Simulation summary

When Al_{i}[0] in Al3Ga2BAs6 (Cm, no. 8) (supercell size: 72 atoms) is calculated with r2SCAN meta-GGA, the displacement d_max of the most displaced host atom is 1.064 Å.
We ran r2SCAN meta-GGA on Ba_{i}[0] in barium yttrium palladium oxide (Ba2YPdO6) (Fm-3m, no. 225) (supercell size: 40 atoms) and found that its displacement d_max of the most displaced host atom is 0.657 Å.
When Nb_{i}[0] in Nb-Ni-Sn compound NbNiSn (F-43m, no. 216) (supercell size: 24 atoms) is calculated with r2SCAN meta-GGA, the displacement d_max of the most displaced host atom is 0.131 Å.
We ran r2SCAN meta-GGA on Co_{i}[0] in Co-Cu-In compound CoCu3In6 (P3m1, no. 156) (supercell size: 30 atoms) and found that its displacement d_max of the most displaced host atom is 0.167 Å.
When Li_{i}[0] in ordered Si0.5Sn0.5 (Fmmm, no. 69) (supercell size: 48 atoms) is calculated with r2SCAN meta-GGA, the displacement d_max of the most displaced host atom is 0.092 Å.
We ran r2SCAN meta-GGA on O_{i}[0] in Sc-Ti-In compound Sc12TiIn3 (P4/mmm, no. 123) (supercell size: 32 atoms) and found that its displacement d_max of the most displaced host atom is 0.119 Å.
We ran r2SCAN meta-GGA on a neutral O interstitial in Ti3GeO8 (P-4m2) (48-atom cell) and found that its displacement d_max of the most displaced host atom is 0.712 Å.
We ran r2SCAN meta-GGA on Ga_{i}[0] in Ca-Ga-Al compound CaGa2Al (Pnma, no. 62) (supercell size: 32 atoms) and found that its displacement d_max of the most displaced host atom is 0.506 Å.